RbScTl2Cl6 (space group R3), Co substituting for Tl (site 1 of 2), 1 in 6 by BLYP => total spin magnetic moment of the cell 2 μB, largest single-site spin moment (m<sub>max</sub>) 1.934 μB
Al<sub>2</sub>BInN<sub>4</sub> (space group P-42m), neutral aluminum-site vacancy (VAl), simulation box of 64 atoms by DFT (LDA) => total spin magnetic moment of the cell 2.991 μB, largest single-site spin moment (m<sub>max</sub>) 0.360 μB
CuGaSi2O6 (space group R3), neutral Cu-on-Ga antisite, 40-atom cell by PBEsol+D3(BJ) => total spin magnetic moment of the cell 2 μB, largest single-site spin moment (m<sub>max</sub>) 0.380 μB
chalcopyrite zinc silicon arsenide (space group I-42d), hafnium atom occupying a zinc lattice site (HfZn), Hf doping level: 10% by vdW-DF2 => total spin magnetic moment of the cell 1.926 μB, largest single-site spin moment (m<sub>max</sub>) 0.951 μB
α-magnesium sesquicarbide, iron atom occupying a magnesium lattice site (FeMg), sublattice concentration 1/16 by DFT (LDA) => total spin magnetic moment of the cell 4 μB, largest single-site spin moment (m<sub>max</sub>) 3.082 μB
ilmenite-type ZnTiO3 (space group R-3), C substituting for O, 1 in 24 by DFT-r2SCAN => total spin magnetic moment of the cell 2 μB, largest single-site spin moment (m<sub>max</sub>) 0.995 μB
KNaRb<sub>4</sub>Sb<sub>2</sub> (space group P-6m2), tin atom occupying an antimony lattice site (SnSb) (next to 3 K and 8 Rb), sublattice concentration 1/8 by HSEsol => total spin magnetic moment of the cell 1 μB, largest single-site spin moment (m<sub>max</sub>) 0.539 μB
MoCuAl2 (space group P4/mmm), In substituting for Al, 6.25% In by DFT (LDA) (remark: doubtful) => total spin magnetic moment of the cell 0.001 μB
chromium diarsenide (CrAs<sub>2</sub>) (space group Pnn2), neutral copper at an interstitial site (Cu<sub>i</sub>), simulation box of 36 atoms by optB86b-vdW (remark: doubtful) => total spin magnetic moment of the cell 0.474 μB, largest single-site spin moment (m<sub>max</sub>) 2.109 μB
La<sub>3</sub>O<sub>6</sub>Sc (space group Amm2), fluorine atom occupying an oxygen lattice site (FO) (next to 2 Sc), sublattice concentration 1/18 by vdW-DF-cx => total spin magnetic moment of the cell 1 μB, largest single-site spin moment (m<sub>max</sub>) 0.210 μB
MgO2 (space group Pa-3), Sb substituting for Mg, 1 in 16 by AM05 => total spin magnetic moment of the cell 0.999 μB, largest single-site spin moment (m<sub>max</sub>) 0.065 μB
MgZrTiO5 (space group Cmc21), Sc substituting for Ti, 1 in 6 by DFT-PBEsol => total spin magnetic moment of the cell 1 μB, largest single-site spin moment (m<sub>max</sub>) 0.319 μB
Cu<sub>2</sub>RuTi<sub>3</sub> (space group P4/mmm), neutral titanium-site vacancy (VTi) (next to 4 Cu and 4 Ru), simulation box of 24 atoms by N12 (remark: doubtful) => total spin magnetic moment of the cell 3.093 μB
UV2O6 (space group P-31m), Nb substituting for V, 25% Nb by PBEsol+SOC => total spin magnetic moment of the cell 7.466 μB, largest single-site spin moment (m<sub>max</sub>) 1.708 μB, maximum absolute m<sub>orb</sub> over all atomic sites 1.452 μB
Ga6Al2As7Sb (space group Pmm2), neutral As vacancy (site 2 of 4), 32-atom cell by LAK (remark: doubtful) => total spin magnetic moment of the cell 0.986 μB, largest single-site spin moment (m<sub>max</sub>) 0.164 μB
Ag2TlBiCl6 (space group R3), neutral Ag vacancy (site 2 of 2), 30-atom cell by mBEEF (remark: doubtful) => total spin magnetic moment of the cell 1.001 μB
Al<sub>4</sub>GaN<sub>2</sub>P<sub>3</sub> (space group I-4m2), zinc atom occupying an aluminum lattice site (ZnAl) (site 1 of 2), sublattice concentration 1/20 by DFT-r2SCAN (remark: doubtful) => total spin magnetic moment of the cell 0.333 μB, largest single-site spin moment (m<sub>max</sub>) 0.037 μB
VMn2Se3 (space group Pm), Cr substituting for Mn (8-fold site), 1 in 8 by r2SCAN+rVV10 => total spin magnetic moment of the cell 1 μB, largest single-site spin moment (m<sub>max</sub>) 4.038 μB
wolframite-type nickel molybdate, tantalum atom occupying a molybdenum lattice site (TaMo), sublattice concentration 1/4 by DFT-PBEsol (remark: doubtful) => total spin magnetic moment of the cell 6.999 μB
zincblende mercury selenide, tungsten atom occupying a mercury lattice site (WHg), sublattice concentration 1/16 by DFT (LDA) (remark: doubtful: the moment doesn't fit the electron count, so bands are partly filled on this k-mesh) => total spin magnetic moment of the cell 0.882 μB, largest single-site spin moment (m<sub>max</sub>) 0.474 μB
Ge<sub>6</sub>Se<sub>7</sub>Sn<sub>2</sub>Te (space group Cm), aluminum atom occupying a germanium lattice site (AlGe) (site 1 of 5), sublattice concentration 1/12 by r2SCAN+rVV10 => total spin magnetic moment of the cell 1 μB, largest single-site spin moment (m<sub>max</sub>) 0.210 μB
silver tetracyanoborate (AgBC<sub>4</sub>N<sub>4</sub>) (space group P-43m), aluminum atom occupying a silver lattice site (AlAg), sublattice concentration 1/4 by DFT-PBEsol => total spin magnetic moment of the cell 2 μB, largest single-site spin moment (m<sub>max</sub>) 0.084 μB
CdCl<sub>6</sub>InTi (space group P312), neutral chlorine-site vacancy (VCl), simulation box of 27 atoms by DFT-PBEsol => total spin magnetic moment of the cell 4 μB, largest single-site spin moment (m<sub>max</sub>) 1.029 μB
AuCoNSr<sub>2</sub> (space group P4/mmm), iron atom occupying a gold lattice site (FeAu), sublattice concentration 1/6 by HSE12 => total spin magnetic moment of the cell 4.486 μB, largest single-site spin moment (m<sub>max</sub>) 3.196 μB
Cd4Al6O12Te (space group I-43m), Si substituting for Al, 1 in 12 by DFT-PBEsol (remark: doubtful: the moment doesn't fit the electron count, so bands are partly filled on this k-mesh) => total spin magnetic moment of the cell 0.547 μB, largest single-site spin moment (m<sub>max</sub>) 0.020 μB
CaMg<sub>2</sub>O<sub>7</sub>Ti<sub>2</sub> (space group Imm2), neutral titanium-site vacancy (VTi), simulation box of 24 atoms by DFT-PBEsol => total spin magnetic moment of the cell 4 μB, largest single-site spin moment (m<sub>max</sub>) 0.874 μB
ZnTe (space group F-43m), Ir substituting for Zn, 1 in 16 by DFT (LDA) => total spin magnetic moment of the cell 2.99 μB, largest single-site spin moment (m<sub>max</sub>) 1.648 μB
silica (SiO<sub>2</sub>) (space group P1), gold atom occupying a silicon lattice site (AuSi) (site 2 of 4), sublattice concentration 1/8 by DFT-PBEsol => total spin magnetic moment of the cell 1.001 μB, largest single-site spin moment (m<sub>max</sub>) 0.432 μB, median optical transition energy E<sub>med</sub> 9.365 eV
ZrGe2Si3N8 (space group Imm2), neutral Ge vacancy, 28-atom cell by PBEsol+SOC (remark: doubtful: the moment doesn't fit the electron count, so bands are partly filled on this k-mesh) => total spin magnetic moment of the cell 1.548 μB, largest single-site spin moment (m<sub>max</sub>) 0.386 μB, maximum absolute m<sub>orb</sub> over all atomic sites 0.001 μB
As<sub>3</sub>Ga<sub>4</sub>In<sub>2</sub>Sb<sub>3</sub> (space group P31m), lead atom occupying an indium lattice site (PbIn), sublattice concentration 1/6 by HISS (remark: doubtful) => total spin magnetic moment of the cell 0.500 μB, largest single-site spin moment (m<sub>max</sub>) 0.059 μB
CuO<sub>8</sub>P<sub>2</sub>Zn<sub>2</sub> (space group P-1), magnesium atom occupying a zinc lattice site (MgZn), sublattice concentration 1/4 by DFT-r2SCAN => total spin magnetic moment of the cell 2 μB, largest single-site spin moment (m<sub>max</sub>) 0.704 μB
O<sub>4</sub>Sn<sub>2</sub>Ti (space group P4<sub>2</sub>/mbc), zirconium atom occupying a tin lattice site (ZrSn), sublattice concentration 1/8 by r2SCAN+D3(BJ) => total spin magnetic moment of the cell 2 μB, largest single-site spin moment (m<sub>max</sub>) 0.374 μB